Calculated properties

Crystal	Symmetry	System	Method	Remark	Result
monoclinic ZrO2	P21/c	Cl on O's site next to F on O's site, charge +1, spin 1/2, on the O site with 3 Zr at a mean 2.09 Å and the O site with 3 Zr at a mean 2.09 Å, about C1 symmetry, nucleus: Zr with 7 O at 2.05 to 2.26 Å, 3.23 Å from the atom with the most spin	HSE06	not checked against measurements	C$_{Q}$(⁹¹Zr) -31.5 MHz; quadrupolar asymmetry parameter η$_{Q}$ 0.70
In$_{2}$O$_{3}$ in the amorphous phase	-	In atom (bonded to 5 O; 2.56 Å from the defect) at interstitial H (charge -1; as a hydroxyl; nearest metals In at 2.6 Å, In at 2.7 Å, In at 2.7 Å, In at 2.9 Å and In at 3.5 Å)	r²SCAN	such values missed their lab check, which had only other elements; a learned potential made the glass; it may ionize in a larger cell; metals trap two of the electrons, and in HSE06 such forms are almost never as stable as charge +1; includes a lasting rearrangement of the glass	indium-115 quadrupolar coupling C_Q 363 MHz; η$_{Q}$ 0.55
BN	F-43m	Zn on B's site, charge 0, spin 1/2, about C3v symmetry, nucleus: N with 3 B at 1.50 to 1.53 Å and 1 Zn at 1.81 Å, 2.96 Å from the atom with the most spin, mean of 3 alike	r2SCAN on HSE06 geometries	in a test radical the isotropic part was over 25% off the all-electron value	isotropic ¹⁴N hfcc 2.23 MHz; axial part b of the ¹⁴N hyperfine interaction (A∥ = a$_{iso}$ + 2b) 2.90 MHz
amorphous In-Ga-Zn oxide (In:Ga:Zn = 1:1:4)	-	In atom (bonded to 6 O at 2.10 to 2.46 Å), defect-free, quenched sample 5	r²SCAN	such values missed their lab check, which had only other elements; a learned potential made the glass	indium-115 quadrupolar coupling C_Q 204 MHz; η$_{Q}$ 0.75